DFT results

| Crystal | Symmetry | System | Method | Remark | Mean electron mass [electron masses] | experimental value |
|---|---|---|---|---|---|---|
| aluminum selenide | P-3m1 | uniaxially strained by +2.4% along [1-100] | PBE+D3(BJ) | doubtful: the gap is so narrow that the bands may be inverted | 0.27 | - |
| ScInO3 | R32 | +3% biaxial strain in the (0001) plane | optB86b-vdW | - | 0.34 | - |
| HfSi5N8 | R-3m | - | GGA-PBEsol | - | 0.45 | - |
| CsO3Cl | Pnma | +3.6% biaxial strain in the (001) plane | GGA-PBEsol | - | 2.08 | - |
| Ba3HfTi2O9 | P4/mmm | under an applied pressure of 9 GPa | DFT-LDA | - | 0.58 | - |
| Mg3Zn2O5 | R-3m | under an applied pressure of 4 GPa | PBE+U | - | 0.32 | - |
| Li2TaNbO6 | R-3 | - | GGA-PBEsol | - | 0.60 | - |
| In2Ga3P5 | R3m | - | DFT-LDA | - | 0.10 | - |
| SrTi2SnO6 | R32 | - | r²SCAN | doubtful | 0.72 | - |
| Al4Sb3P | P-43m | +2% uniaxial strain along [111] | WC | - | 0.20 | - |
| Ta2O5 | C2/m | - | GGA-PBEsol | doubtful | 0.40 | - |
| titanium orthosilicate | C2 | - | GGA-PBEsol | doubtful | 6.02 | - |
| KBiHf2O6 | P4/mmm | - | LAK | - | 0.48 | - |
| BiSbTe3 | - | sheet | GGA-PBEsol | - | 0.10 | - |
| Cs2PbO3 | Cmc2_1 | under an applied pressure of 1 GPa | GGA-PBEsol | - | 0.45 | - |
| InAlMgO4 | R3m | +3% shear strain between [11-20] and [0001] | DFT-LDA | - | 0.32 | - |
| matlockite-type BaFI | P4/nmm | -2.25% uniaxial strain along [110] | PBE+D3(BJ) | doubtful: it relaxed to a cell whose proportions differ from the given one's by over 8% | 0.45 | - |
| CsLiZnF4 | P4/mmm | under an applied pressure of 8 GPa | r²SCAN | - | 0.57 | - |
| tungsten trioxide | Cmcm | sheared by +4.5% between the [001] and [100] axes | GGA-PBE | - | 0.37 | unstrained WO3 (P21/c): electron mass = 0.9 m_e (298 K, approximate value) |
| ZnCd2F2Br4 | Pmmm | - | DFT-LDA | - | 0.25 | - |
| Cu2Sc2S3Se | C2 | at 1.5 GPa | GGA-PBEsol | - | 0.89 | - |
| orthorhombic silicon diphosphide | Pbam | sheared by +1.5% between the [010] and [001] axes | r2SCAN+D3(BJ) | - | 0.32 | - |
| Hf3GeO8 | P-43m | - | GGA-PBE | - | 1.45 | - |
| Sr2BiNbO6 | Pmm2 | - | GGA-PBEsol | - | 1.79 | - |